DFT results

PET-MAD-S 1.6 (machine-learned potential) gives Ti3NbC2N2 (No. 166) a volume of 10 Å³/atom.